At the DFT (r2SCAN) level, Ta3TiC2 (space group Pm) shows a heat of formation of -0.74 eV/atom.